Computed values

compound  space group  case  functional  remark  result
amorphous In-Ga-Zn oxide (In:Ga:Zn = 3:1:1)  -  O atom (neighbours Ga at 1.85 Å (which has 4 O), Zn at 1.95 Å (4 O), In at 2.24 Å (6 O), In at 2.30 Å (5 O)), defect-free, quenched sample 4, 1 eV broadening, energy scale calibrated to ZnO's measured peak  LAK with a full core hole on r2SCAN geometries  such values missed their lab check; a learned potential made the glass  onset of the O K-edge absorption (where the cross-section reaches 0.25 Mb) 532.17 eV; centroid of the O K-edge absorption (over 528 to 548 eV) 538.66 eV; peak energy of the O K-edge absorption (1st of 4 peaks) 534.8 eV; peak energy of the O K-edge absorption (2nd of 4 peaks) 537.4 eV; peak energy of the O K-edge absorption (3rd of 4 peaks) 540.3 eV; peak energy of the O K-edge absorption (4th of 4 peaks) 547.1 eV
crystalline silicon (Fd-3m) doped to 1.5×10²¹ cm⁻³ with substitutional bismuth (3.12 atomic percent)  -  periodically doped with neutral impurities, r2SCAN cell parameters from before doping, excluding SOC  TASK on r2SCAN geometries  the same calculation in HSE06 missed its lab check  calculated change in the band gap on doping (between the host-like band edges) -0.171 eV
NH₂/H-terminated Si(100)-(2×1) (one of each per dimer, all NH₂ on the same side of the dimer row)  -  B atom (bonded to 3 Cl, and to N of the surface) of intact adsorbed BCl3, θ = 0.85 nm⁻²  r2SCAN on r2SCAN+rVV10 geometries  -  Bader charge of B (ground state) 2.10 e; Bader charge of B (with the core hole, counting its charge) 0.73 e; adsorbate's gain of Bader electrons with the core hole (which overstates the charge transfer) 0.60
decomposition of surface-bound HCOOH to surface-bound COOH and H on Mo(110) with 10.7 coadsorbed O atoms per nm²  -  A = 1.12 nm²  harmonic transition-state theory on rev-vdW-DF2  this method missed its lab check on clean surfaces' barriers; the layer rearranges into a lower form than its reference; the layer has a lower arrangement that the search missed; the barrier may be far too high, as the path may not begin at the reactant's lowest pose; counts from the reactant's rearranged layer; the top may be too high, as its layer is in a higher form than the reactant's  log10 of the forward rate constant in s⁻¹ (200 °C) 6.1; log10 of the forward rate constant in s⁻¹ (300 °C) 7.2; log10 of the forward rate constant in s⁻¹ (400 °C) 8.0; log10 of the backward rate constant in s⁻¹ (300 °C, per site at unit coverages) 0.5
calcium and hafnium co-doped AlN, hexagonal BN-like polymorph with planarity enforced, 16.7% and 16.7% of cation sites respectively  -  zero stress, one Al₃₂Ca₈Hf₈N₄₈ special quasirandom structure (SQS)  DFT (r2SCAN)  not checked against measurements  energy relative to the wurtzite phase 169.4 meV per formula unit
dissociation of adsorbed cyclo[C(CH₃)(SiH)CHCHCHCH] into adsorbed MeCp and SiH on the Si-terminated (011) surface of PtSi (lattice parameters b < a < c)  -  -  optB88-vdW//rev-vdW-DF2  the same calculation in rev-vdW-DF2 missed its lab check  activation barrier from the adsorbed reactant 0.58 eV
individual Ag atom on a free-standing 1H-WSe₂ membrane with a single-atom W vacancy  -  -  r2SCAN+rVV10  this method missed its lab check  binding energy (at its deepest site, against the free atom, positive if bound) 3.32 eV; energy relative to the free atom (at the transition state for passing through) -3.28 eV; energy relative to bulk Ag (at its deepest site) -0.15 eV; energy relative to bulk Ag (at the transition state for passing through) -0.12 eV; energy relative to an adatom on the pristine sheet (at its deepest site) -2.61 eV; energy relative to an adatom on the pristine sheet (at the transition state for passing through) -2.57 eV
a free-standing (111) film of 5 cation layers cut from monoclinic (P21/c) HfO2  -  with 3 NH3 taken up on each face per 49 Å² cell  r2SCAN+rVV10  not checked against measurements  mean bond length of NH3 bound to 1 cation (at the surface) 2.37 Å; mean Bader charge of NH3 bound to 1 cation (at the surface) 0.04 e; mean bond length of O bound to 2 cations (at the surface) 2.05 Å; mean Bader charge of O bound to 2 cations (at the surface) -1.31 e; mean bond length of O bound to 3 cations (at the surface) 2.13 Å; mean Bader charge of O bound to 3 cations (at the surface) -1.32 e
amorphous InZnO_x (In/Zn = 1/3)  -  In atom (with a share of the trapped electrons; neighbours O at 2.16, 2.20, 2.27, 2.36 and 2.44 Å; nearest metal Zn at 3.07 Å; 1.9 Å from the defect) at an O vacancy (charge 0; the missing O was bonded to 2 In and 1 Zn; nearest metals Zn at 1.6 Å, In at 1.9 Å, In at 2.3 Å, Zn at 2.7 Å and Zn at 3.1 Å)  r2SCAN ΔSCF  not checked against measurements; a learned potential made the glass; it may ionize in a larger cell  core-level In 3d binding-energy shift (relative to its element's mean in the defect-free film) -0.40 eV
gas-phase dissociation InMe2(CH2Ph) → InMe2 + CH2Ph  -  -  PBE0-D3(BJ)//ωB97X-D3(BJ)  not checked against measurements  bond dissociation energy at 0 K 2.13 eV
reaction Ru(C2H5)Cp(CO)2* → Ru(CH3CH)Cp(CO)2* + H* on Ru(0001) precovered with 3.8 NH per nm²  -  A = 1.59 nm²  optB88-vdW//rev-vdW-DF2  the same calculation in rev-vdW-DF2 missed its lab check on clean surfaces' barriers  activation barrier from the adsorbed reactant 0.74 eV; energy of the transition state relative to the gas-phase reactant -1.51 eV; energy of the transition state less that on the clean surface, both relative to the gas 0.79 eV
initially bare wurtzite ZnO(101̄0) slab with 3.0 adsorbed HCl per nm²  -  cell area 1.34 nm²  r2SCAN+rVV10  from a provisional projection  mean ICOHP of the intact back bonds to O before the modification (surface Zn bonded to 1 Cl of the added atoms) -2.41 eV; mean ICOHP of the intact back bonds to O after the modification (surface Zn bonded to 1 Cl of the added atoms) -1.95 eV
a 3-atom Cu cluster on β-Si3N4(10-10) with 4.5 NH2 and 4.5 NH per nm²  -  lowest form found, unreacted with the surface  rev-vdW-DF2  the same calculation in r2SCAN+rVV10 missed its lab check; may include a change of the surface itself; an atom lies within the surface  energy to detach one atom as an isolated adatom 1.02 eV
amorphous HfO2 on amorphous InGaZn4O7  -  Zn atom (bonded to 4 O at 1.91 to 2.09 Å; 2.5 Å into the amorphous InGaZn4O7 from the interface) in a stack  PBEsol ΔSCF on HSE06 geometries  atoms' shifts narrowly missed their lab check; one small model of the interface  core-level Zn 2p binding-energy shift (relative to the mean line inside the amorphous InGaZn4O7) -0.36 eV; initial-state part of the Zn 2p shift (relative to the mean line inside the amorphous InGaZn4O7) -0.36 eV; final-state (screening) part of the Zn 2p shift (relative to the mean line inside the amorphous InGaZn4O7) 0.00 eV
aqueous Ga-As scission with H₃PO₄ as the etching species (Ga(OH)₂(H₂O)-AsH₂ cluster for GaAs)  -  explicit solvation by 3 further H2O, 1 mol dm⁻³ etchant, mechanism in which the metal first coordinates the new ligand  ωB97M-V/C-PCM//B3LYP-D4  this method missed its lab check; the change with temperature is unreliable; the metal has fewer neighbors than in many solids, so may react far more easily than its film; the metal may hold too few waters; ωB97M-V's barriers on metals are below measured ones  log10 of the Eyring rate per bond in s⁻¹ (80 °C, 1 mol/L of etchant) 0.7; log10 of the Eyring rate per bond in s⁻¹ (160 °C, 1 mol/L of etchant) 2.9
bare copper(111)  -  reaction [CH3S]* + Ru(EtCp)2 → EtCp* + [CH3S]Ru(EtCp) (Ru(EtCp)2 = bis(ethylcyclopentadienyl)ruthenium) at a full inhibitor layer of methanethiol (bound by MeSH → CH3S* + ½ H2; 6.1 per nm²), less one molecule per cell,, supercell area of 1.48 nm²  rev-vdW-DF2//r2SCAN+rVV10  not checked against measurements; a lower path may exist; from a constrained structure, not a true saddle; the products lie above the transition state  transition-state energy (relative to the separated reactants) 2.20 eV
Os  P63/mmc  free-standing 0.73 nm diameter [0001] nanowire, 13 atoms per repeat, 300 K, current along the wire  RPBE on rescaled r2SCAN geometries  not checked against measurements; functionals differ widely on its moments  ballistic conductance (Fermi level shifted by -0.2 eV) 7.77 G₀; ballistic conductance (Fermi level shifted by -0.1 eV) 8.75 G₀; ballistic conductance (Fermi level shifted by +0.1 eV) 7.91 G₀; ballistic conductance (Fermi level shifted by +0.2 eV) 7.91 G₀
gas-phase reaction CH3CH2SH + cyclo[NHSiH2NHSiH2] → CH3CH2SSiH2NHSiH2NH2  -  second reactant: a molecular model of a silazane ring of two Si; surface modeled: silicon nitride  ωB97X-D3(BJ)  -  H-S distance (reacting bond in the first reactant) 1.34 Å; H-S Mayer bond order (reacting bond in the first reactant) 0.97
amorphous multicomponent oxide with In, Ga and Zn cations in a mole ratio of 1:2:1  -  Ga atom (bonded to 5 O; 2.99 Å from the defect) at an O vacancy holding two H (charge 0; as two H on metals; the missing O was bonded to 1 Ga and 3 Zn; nearest metals Zn at 1.7 Å, Zn at 1.9 Å, Zn at 1.9 Å, Ga at 2.4 Å and In at 3.5 Å)  DFT (r2SCAN)  such values missed their lab check; a learned potential made the glass; includes a lasting rearrangement of the glass  quadrupole coupling C_Q of ⁷¹Ga 14.0 MHz; field-gradient asymmetry η 0.37
Mg₃Ni₂Ga  Fd3̄m, #227  r2SCAN-optimized geometry  HSE06 + Boltzmann transport with a constant mean free path  the same calculation in r2SCAN missed its lab check  apparent carrier density from the size of the mean Hall coefficient at 295 K 4.19 ×10²² cm⁻³; Hall mobility at 295 K per nm of mean free path 1.03 cm²/(V s)
lone cobalt atom on a free-standing one-layer 1T-TiS₂ membrane with one missing S atom in the top face  -  -  RPBE on r2SCAN+rVV10 geometries  the same calculation in r2SCAN+rVV10 missed its lab check  binding energy (at its deepest site, against the free atom, positive if bound) 3.91 eV; energy relative to the free atom (at the transition state for passing through) -1.79 eV; energy relative to an adatom on the pristine sheet (at its deepest site) -0.19 eV; energy relative to an adatom on the pristine sheet (at the transition state for passing through) 1.93 eV
aqueous conversion of [Sc(OH)(H2O)5]²⁺ (octahedral, singlet) to [Sc(OH)(H2O)6]²⁺ (pentagonal bipyramidal, singlet)  -  atom balance closed with H2O(liq)  LC-ωPBE-D3(BJ)/SMD//B3LYP-D4 with no outer waters  not checked against measurements  standard Gibbs energy change at 25 °C 14.1 kJ/mol
CoSi2  Fm-3m  free-standing 0.61 nm thick (111) film, 6 atomic layers, both faces Si-terminated and cut 0.77 Å above the next Co layer, with 8.2 F atoms/nm² adsorbed in an ordered layer on the top face  PBEsol on rescaled r2SCAN geometries  not checked against measurements  adsorption energy per F atom (against ½ F2, negative if bound, without zero-point energy) -3.64 eV
LaPt₅  P6/mmm, #191  r2SCAN-optimized geometry  r2SCAN + Boltzmann transport with a constant mean free path  not checked against measurements  transverse orbital magnetoresistance Δρ/ρ (averaged over three axes, with field times mean free path at 100 T nm) 3.5 %; transverse orbital magnetoresistance Δρ/ρ (averaged over three axes, with field times mean free path at 1000 T nm) 66 %; longitudinal orbital magnetoresistance Δρ/ρ (averaged over three axes, with field times mean free path at 100 T nm) 1.9 %; longitudinal orbital magnetoresistance Δρ/ρ (averaged over three axes, with field times mean free path at 1000 T nm) 24 %